First-principles data

vdW-DF2 predicts that a cadmium substitutional on silver (Cd$_\text{Ag}$) in Ag2 S4 Sn1 Zn1 in I$\bar{4}$2m (substituted fraction x = 1/8) (remark: doubtful: it includes the strain energy of another functional's geometry) has a substitution energy of -0.75 eV. GGA-PBEsol predicts that a zirconium substitutional on tantalum (Zr$_\text{Ta}$) in Mo1 Ta1 W6 in P4/mmm (substituted fraction x = 1/4) has a substitution energy of 0.51 eV.